Computed values

BaTaO3 [Pm-3m] / DFT (PBEsol) / ρ_calc 8.935 g cm⁻³ / nearest-neighbor distance averaged over all atoms 2.211 angstrom / a-axis length 4.083 angstrom / mean distance d_avg of the 6 nearest atoms from the Ta site 2.042 angstrom